Computed values

Task: estimate the HSE06@PBE result for a (11-20) slab of rhombohedral ordered CdS0.5Se0.5 (No. 160) (thickness t = 6.3 Å).
Answer: electron affinity χ 3.8 eV

Q: What does r²SCAN+D3(BJ) give for a (0 1 0) slab of monoclinic MgCdZnO3 (No. 8) (thickness t = 6.6 Å)?
A: The electron affinity χ is 4.0 eV.

Q: What does DFT (PBEsol) give for a (11-20) slab of rhombohedral TlNaF2 (No. 166) (thickness t = 5.2 Å)?
A: The electron affinity χ is 2.4 eV.

Task: estimate the DFT (PBE) result for a (0 0 1) slab of tetragonal barium tungstate (thickness t = 6.5 Å).
Answer: electron affinity χ 2.3 eV

Q: What does DFT (PBE) give for a (1 1 0) slab of NaCl-type magnesium selenide (thickness t = 5.8 Å)?
A: The electron affinity χ is 4.4 eV.

Q: What does HSE06@PBE give for a (0 0 1) slab of monoclinic ordered Hf0.5Zr0.5O2 (No. 4) (thickness t = 15.6 Å)?
A: The electron affinity χ is 1.3 eV.

Task: estimate the LAK result for a (0001) slab of rhombohedral indium oxide (thickness t = 12.1 Å).
Answer: electron affinity χ 4.5 eV
Experiment gives In2O3 (Ia-3) an electron affinity of 4.5 eV.

Q: What does DFT (PBE) give for a free-standing 2D crystal of 3R-tungsten disulfide (2-layer) (remark: doubtful)?
A: The electron affinity χ is 3.7 eV.

Q: What does DFT (PBE) give for a (11-20) slab of trigonal CdHgZnSe3 (No. 156) (thickness t = 6.4 Å)?
A: The electron affinity χ is 4.3 eV.

Task: estimate the HSE06@PBE result for a free-standing 2D crystal of rhombohedral YBiSSe2 (No. 160) (2-layer) (remark: doubtful).
Answer: electron affinity χ 4.0 eV

Task: estimate the r2SCAN meta-GGA result for a (10-11) slab of ilmenite cadmium titanate (No. 148) (thickness t = 8.7 Å).
Answer: electron affinity χ 3.2 eV

Q: What does HSE06@PBE give for a sheet of Mo2Te3S (Cm) (3 layers) (remark: doubtful)?
A: The electron affinity χ is 3.3 eV.

Q: What does DFT-LDA give for a free-standing 2D crystal of ordered Sb2Se0.5S2.5 (remark: doubtful)?
A: The electron affinity χ is 5.1 eV.

Q: What does DFT (PBE) give for the (11-20) surface of SnGeSeTe (R3m) (4.2 Å film)?
A: The electron affinity χ is 3.8 eV.

Task: estimate the optB88-vdW result for the (110) surface of HfSnS4 (Imma) (5.1 Å film).
Answer: electron affinity χ 5.0 eV

Task: estimate the DFT-LDA result for a (110) surface slab of GaP (gallium phosphide) (roughly 8 angstroms thick).
Answer: electron affinity χ 4.5 eV

Task: estimate the r2SCAN meta-GGA result for the (11-20) surface of InGaSb2 (P3m1) (4.5 Å film).
Answer: electron affinity χ 3.7 eV

Task: estimate the r²SCAN+rVV10 result for a (1 0 0) slab of orthorhombic ZrO2 (zirconia) (No. 29) (thickness t = 10.6 Å) (remark: doubtful: the cells may differ in a second way, such as a distortion that only some of them made, so their differences needn't come from the stated change).
Answer: electron affinity χ 3.7 eV
Experiment gives ZrO2 (phase not stated) an electron affinity of 2.4 eV.

Task: estimate the HSE06 hybrid DFT result for a (0001) slab of hexagonal diamond silicon (No. 194) (H-terminated 9.5 Å slab).
Answer: electron affinity χ 3.5 eV

Q: What does HSE03 give for a (11-20) slab of rhombohedral ordered Sn0.2Ge0.8Se0.2Te0.8 (No. 160) (thickness t = 4.2 Å)?
A: The electron affinity χ is 3.9 eV.

Q: What does vdW-DF2 give for a sheet of Al2TeSe (remark: doubtful)?
A: The electron affinity χ is 3.3 eV.

Task: estimate the PBE+D3 result for the (010) surface of Si4C3Ge (Cm) (8.1 Å film).
Answer: electron affinity χ 4.2 eV

Task: estimate the PBE0@PBE result for a (110) surface slab of CsCl (cesium chloride) (roughly 8 angstroms thick).
Answer: electron affinity χ 0.5 eV

Task: estimate the HSE06@PBE result for a (11-20) slab of rhombohedral ordered Cd0.5Mg0.5S0.5Se0.5 (No. 160) (thickness t = 4.2 Å).
Answer: electron affinity χ 3.4 eV

Task: estimate the DFT-LDA result for a free-standing 2D crystal of hexagonal SnSSe (No. 186) (number of layers: 1) (remark: doubtful).
Answer: electron affinity χ 5.9 eV

Task: estimate the revPBE result for the (11-20) surface of Pb2SSe (R-3m) (8.5 Å film).
Answer: electron affinity χ 3.1 eV

Q: What does DFT (PBEsol) give for a (1 0 0) slab of orthorhombic TiGeO4 (No. 44) (thickness t = 3.7 Å)?
A: The electron affinity χ is 4.3 eV.

Q: What does DFT (PBE) give for the (11-20) surface of GaAlPSb (R3m) (6.2 Å film)?
A: The electron affinity χ is 4.8 eV.

Task: estimate the HSE06@PBE result for the (110) surface of chalcopyrite InGaP2 (I-42d) (6.0 Å film).
Answer: electron affinity χ 4.5 eV

Task: estimate the PBEsol+D3(BJ) result for the (100) surface of BaBiO2Cl (Cmcm) (5.8 Å film).
Answer: electron affinity χ 3.6 eV

Q: What does PBE0@PBE give for a free-standing 2D crystal of 4H-tin disulfide (number of layers: 1)?
A: The electron affinity χ is 4.6 eV.
In the lab, SnS2 (P-3m1) shows an electron affinity of 4.16 eV (single crystal, 300 K, slight surface contamination, possible band bending, XPS and IPES).

Q: What does r²SCAN+rVV10 give for a free-standing 2D crystal of monoclinic ordered PtS0.25Se1.75 (No. 6) (2-layer) (remark: doubtful)?
A: The electron affinity χ is 4.8 eV.